crystal	functional	remark	result
HfRh<sub>3</sub>/Ge(111) stack	r²SCAN with HSE06 band edges	this method failed its lab check	Schottky barrier height for electrons 0.69 eV; Schottky barrier height for holes -0.03 eV
LaInO<sub>3</sub>(001) covered by Cu(111)	r²SCAN+rVV10 with HSE06 band edges	-	Schottky barrier height for electrons 1.53 eV
Ca2N on 4H-SiC(000-1)	r²SCAN with HSE06 band edges	this method failed its lab check	Schottky barrier height for electrons 2.94 eV; Schottky barrier height for holes 0.20 eV
trigonal Ti<sub>3</sub>O(10-10)/rhombohedral ZnPdF<sub>6</sub>(01-12)	r²SCAN+rVV10 with HSE06 band edges	this method failed a lab check: a barrier's change between two metals on one substrate	Schottky barrier height for electrons 0.82 eV; Schottky barrier height for holes 3.08 eV
interface between Si<sub>0.7</sub>Al<sub>0.3</sub>O<sub>1.85</sub> and 1L-MoS<sub>2</sub>	r²SCAN with hybrid band edges	a learned potential made the glass; this method failed its lab check	ΔE<sub>c</sub> (Si<sub>0.7</sub>Al<sub>0.3</sub>O<sub>1.85</sub> minus MoS<sub>2</sub>) 3.076 eV; ΔE<sub>v</sub> (barrier for holes from MoS<sub>2</sub> into Si<sub>0.7</sub>Al<sub>0.3</sub>O<sub>1.85</sub>) 3.774 eV
cubic TmAu(110)/cubic ZnSe(110)	r²SCAN+rVV10 with HSE06 band edges	this method failed a lab check: a barrier's change between two metals on one substrate; 4f levels left out	Schottky barrier height for electrons 0.64 eV; Schottky barrier height for holes 1.70 eV
P63/mmc Ti(0001) on R-3m YOF(0001)	r²SCAN+rVV10 with HSE06 band edges	this method failed a lab check: a barrier's change between two metals on one substrate	Schottky barrier height for electrons 1.72 eV; Schottky barrier height for holes 4.94 eV
cubic Pd(100)/tetragonal Cu<sub>2</sub>ZnGeTe<sub>4</sub>(001)	r²SCAN+rVV10 with HSE06 band edges	this method failed a lab check: a barrier's change between two metals on one substrate	Schottky barrier height for electrons 0.22 eV; Schottky barrier height for holes 0.17 eV
Fm-3m LuS(100) on Fm-3m MnS(100)	r²SCAN+rVV10 with HSE06 band edges	this method failed a lab check: a barrier's change between two metals on one substrate	Schottky barrier height for electrons 0.63 eV; Schottky barrier height for holes 2.19 eV
PtSi/Si(110) stack, with segregated Au	r²SCAN with HSE06 band edges	this method failed its lab check	Schottky barrier height for electrons 0.74 eV; Schottky barrier height for holes 0.38 eV
tetragonal CoPt(100)/orthorhombic Y<sub>3</sub>GaO<sub>6</sub>(110)	r²SCAN+rVV10 with HSE06 band edges	this method failed a lab check: a barrier's change between two metals on one substrate	Schottky barrier height for electrons 2.50 eV; Schottky barrier height for holes 2.94 eV
YF<sub>3</sub>(010) covered by Ag(001)	r²SCAN+rVV10 with HSE06 band edges	-	Schottky barrier height for electrons 3.48 eV